Within DFT-PBE, the ZrTa$_2$C$_3$(10$\bar{1}$0) surface (space group No. 164) (d$_{slab}$ = 5.6 Å) is found to have a mean nearest-neighbour (NN) spacing of 2.044 angstrom, a film thickness (nucleus to nucleus) of 4.338 angstrom and a smallest interatomic separation of 1.986 angstrom.
A film with its surfaces parallel to the (10$\bar{1}$0) planes of PdTe$_2$ (palladium ditelluride) (~11 Å thick, outermost Te replaced by I) was studied in DFT-PBE, where its mean nearest-neighbour (NN) spacing equals 2.692 angstrom, its distance between the outermost atomic planes equals 9.981 angstrom and its d$_{NN}$ between a substituted site and the rest of the film equals 2.717 angstrom.